[r2SCAN meta-GGA] amorphous InGaZnO4 of low density (5.53 g/cm³), Zn atom (bonded to 4 O; 3.32 Å from the defect) at an O vacancy (charge 0; the missing O was bonded to 1 In and 2 Ga; nearest metals Ga at 1.5 Å, In at 1.7 Å, Ga at 2.5 Å, Zn at 3.3 Å and In at 3.4 Å) (remark: not checked against measurements; a learned potential made the glass; with the core hole its sign may differ): initial-state chemical shift of the Zn 1s binding energy from its mean in the defect-free film = -0.19 eV, initial-state zinc 1s core-electron binding energy minus that of the same atom without the defect = -0.15 eV